Simulation summary

| Crystal | Symmetry | System | Method | Remark | Result |
|---|---|---|---|---|---|
| interstitial O at the Σ5 (210)[001] symmetric tilt grain boundary in CsCl-type NiAl | - | 5.45 solute atoms per nm² | r2SCAN meta-GGA | the solute changed the boundary's structure | minimum O-Al distance 1.83 Å; minimum O-Ni distance 1.99 Å; QTAIM (Bader) atomic charge of the O solute -1.74 e; GB expansion along the plane normal, referenced to the clean GB 0.41 Å |
| homogeneous gas reaction MoOCl₄ + CH₃ → MoOCl₃ + CH₃Cl (abstraction route) | - | - | transition-state theory with Eckart tunneling on CCSD(T)//ωB97X-D3(BJ) | not checked against measurements; overstated, as the saddle lies below the reactants; its basis overbinds saddles with such heavy atoms, so the barrier is probably too low | log10 of the high-pressure-limit rate constant (cm³ molecule⁻¹ s⁻¹) at 100 °C -12.1; log10 of the high-pressure-limit rate constant (cm³ molecule⁻¹ s⁻¹) at 200 °C -12.0; log10 of the high-pressure-limit rate constant (cm³ molecule⁻¹ s⁻¹) at 300 °C -11.9; log10 of the high-pressure-limit rate constant (cm³ molecule⁻¹ s⁻¹) at 400 °C -11.8 |
| process ZrCl₂I(g) + e⁻ → ZrCl₂(g) + I⁺(g) + 2e⁻ | - | - | r2SCAN-D4//ωB97X-D3(BJ) | not checked against measurements; includes a large, rough spin-orbit shift | thermodynamic threshold energy at 0 K 14.18 eV |
| clean (110)-oriented InAs surface | - | reaction Ga (adatom) + In (top layer) → Ga (top layer) + In (adatom) (an adatom's exchange into the top layer), surface supercell of 1.57 nm² | HSE06-D3(BJ)//r2SCAN+rVV10 | not checked against measurements | activation energy barrier (E_a) 0.98 eV; barrier for the reverse reaction 1.30 eV |
| decomposition of surface-bound cyclo[CH(SiI₂)CHCHCHCH] to surface cyclopentadienyl and surface SiI₂ on CoSi₂(111) terminated by Si | - | - | optB88-vdW//rev-vdW-DF2 | not checked against measurements | energy of reaction with all species adsorbed separately 0.06 eV |
| an O vacancy near the interface of amorphous HfO2 on amorphous InGa3Zn2O8 | - | 4.2 Å into the amorphous HfO2 from interface 2, at a site bonded to 3 Hf | HSE06 hybrid DFT | one site in one model | M_tot (spin) for charge state +2 0.00 μ_B; shortest Hf-Hf distance across the vacancy in charge state +2 3.49 Å |
| the gas-phase dissociation Pb(OH)2 → Pb(OH) + OH | - | - | ωB97M-V//ωB97X-D3(BJ) | not checked against measurements | BDE(0 K) 3.37 eV |
| interstitial N at the NiAl(110)/Ta-terminated WC-type TaN(0001) interface | - | one solute atom per 1.51 nm², with TaN strained 1.5% and -0.6% to fit a 13:20 surface-cell match at 16.1° rotation | RPBE | the same calculation in r2SCAN missed its lab check; an idealized interface, with no sites tried inside the TaN; the conductor would break within itself first | free-surface minus interface segregation energy per solute atom (Rice-Wang, negative = embrittling), with the solute on the TaN fracture surface -1.56 eV |
| HfZrO4 | Cmmm | interstitial Na | r2SCAN meta-GGA | a lower state may be missing | unpaired electron number in the q = +1 state 0.0; unpaired electron number in the q = 0 state 1 |
| process SiHBr(g) + e⁻ → SiH(g) + Br⁺(g) + 2e⁻ | - | - | B2GP-PLYP-D3(BJ)//ωB97X-D3(BJ) | not checked against measurements | thermodynamic threshold energy at 0 K 15.37 eV |
| HfO₂:Sr (Pca2₁, 3.12% cation-site substitution, 1.56% of O sites vacant for charge balance) | - | lattice-matched to the polar phase's (001) plane under 0% biaxial strain, own minimum-energy orientation, cation disorder from a single Hf₃₁SrO₆₃ SQS | r2SCAN+rVV10 | not checked against measurements | energy above the polar Pca2_1 film 0.0 meV per formula unit |
| H-terminated Si(100)-(2×1) (one H per dimer atom) | - | etch step (*Si)2(*SiH)Si(NH2) + H2O(g) → (*Si)2Si(NH2)(OH) + *SiH2 (H2O breaking the Si-Si dimer bond), in-plane cell area of 1.18 nm² | HSE06-D3(BJ)//r2SCAN+rVV10 | r2SCAN+rVV10 missed its lab check on barriers | energy barrier from the adsorbed reactants to the transition state 1.34 eV; E(TS) − E(separated reactants) 1.02 eV; reverse activation barrier 1.91 eV |
| gas-phase dissociative ionization e⁻ + IrCp(CO)(CNMe) → IrCp(CO) + CNMe⁺ + 2 e⁻ | - | CNMe: methyl isocyanide | ωB97M-V//ωB97X-D3(BJ) | not checked against measurements; a ground state's spin is unsure | thermodynamic threshold energy at 0 K 14.29 eV |
| wurtzite gallium mononitride | - | Va_Ga-Hᵢ pair, charge 0, spin 1, about Cs symmetry, nucleus: N with 3 Ga at 1.88 to 1.89 Å, 3.41 Å from the atom with the most spin | DD-PBE0 on HSE06 geometries | - | isotropic part of the nitrogen-14 hyperfine tensor 9.40 MHz; nitrogen-14 anisotropic hyperfine parameter (A∥ − a)/2 3.66 MHz; ¹⁴N quadrupole coupling constant e²qQ/h -0.77 MHz; atomic spin population (Voronoi partitioning) 0.156 electrons |
| amorphous InGaZnO4 | - | O atom (bonded to 2 In and 1 Ga; 3.65 Å from the defect) at an O vacancy holding two H (charge +2; as one H on metal and a hydroxyl; the missing O was bonded to 2 In and 1 Zn; nearest metals In at 2.0 Å, In at 2.3 Å, Zn at 2.7 Å, Ga at 3.4 Å and Ga at 3.6 Å) | r2SCAN meta-GGA | not checked against measurements; a learned potential made the glass; the structure isn't a minimum in HSE06; without the cell's charged background, about 0.2 eV higher per unit of positive charge; with the core hole its sign may differ | initial-state contribution to the O 1s binding energy shift from the average over O atoms in the defect-free film 0.14 eV; defect-induced initial-state shift in the O 1s binding energy of the same atom 0.15 eV |
| CuAl2 | I4/mcm | dissolved Ni, rich limits set by the pure elements or spontaneous vacancies, ignoring other compounds | RPBE on r2SCAN geometries | the same calculation in r2SCAN missed its lab check | activation energy for Al-vacancy-mediated diffusion at equilibrium under Cu-rich conditions, referenced to the most stable site 2.56 eV; activation energy for Al-vacancy-mediated diffusion at equilibrium under Al-rich conditions, referenced to the most stable site 3.47 eV |